At the HSE06 level, La on Zr's site next to interstitial H in monoclinic ZrO2 (space group P21/c) (charge +1, spin 1/2, about C1 symmetry, nucleus: Zr with 7 O at 2.03 to 2.45 Å, 2.06 Å from the atom with the most spin) (remark: a lower, rearranged state exists; the isotropic part is numerically unsure by about 3 MHz; the isotropic part lacks core polarization) shows an isotropic ⁹¹Zr hyperfine coupling a of 14.5 MHz.